Cp2Ru on a clean Ni(111) surface, molecular adsorbate, areal density 1.20 nm⁻² | rev-vdW-DF2 (remark: partly dissociated, with a bond stretched by over 18%; at best metastable, as a reacted form is lower in r2SCAN+rVV10) | shortest interfacial Ru-Ni bond, adsorbate Ru to substrate Ni 2.45 Å